DFT results

According to TASK on r2SCAN+rVV10 geometries, Cl-doped γ-InSe (space group R3m), 3.12% Cl on the Se sublattice, 5.3×10²⁰ cm⁻³ (bulk layered crystal, neutral dopants (q = 0) in a periodic array, site coordinated by 3 In in the higher-z half of its layer, cell vectors fixed at the undoped r2SCAN+rVV10 lattice, no spin-orbit interaction) (remark: not checked against measurements) has a scattering potential of the dopant for conduction electrons (product of cell volume and r.m.s. matrix element, wave vector change 0.94 Å⁻¹, 0.76 eV from the band edge) of 63 eV Å³. According to LAK on r2SCAN geometries, S-doped GaSb (F-43m, 5.5×10²⁰ cm⁻³, 3.12% of Sb sites substituted) (periodically repeated neutral impurity, at the pure host's r2SCAN+rVV10 lattice constants, SOC not included) (remark: not checked against measurements) has a scattering potential of the dopant for conduction electrons (product of cell volume and r.m.s. matrix element, wave vector change 0.89 Å⁻¹, 0.14 eV from the band edge) of 220 eV Å³. According to TASK on r2SCAN geometries, Sc-doped GaAs (F-43m, 3.4×10²⁰ cm⁻³, 1.56% of Ga sites substituted) (periodically doped with neutral impurities, r2SCAN cell parameters from before doping, excluding SOC) (remark: not checked against measurements) has a scattering potential of the dopant for conduction electrons (product of cell volume and r.m.s. matrix element, wave vector change 0.96 Å⁻¹, 0.43 eV from the band edge) of 57 eV Å³. At the TASK on r2SCAN geometries level, Te-doped AlSb (F-43m, 5.4×10²⁰ cm⁻³, 3.12% of Sb sites substituted) (periodically repeated neutral impurity, at the pure host's r2SCAN+rVV10 lattice constants, SOC not included) (remark: not checked against measurements) shows a scattering potential of the dopant for conduction electrons (product of cell volume and r.m.s. matrix element, wave vector change 1.02 Å⁻¹, 0.02 eV from the band edge) of 77 eV Å³.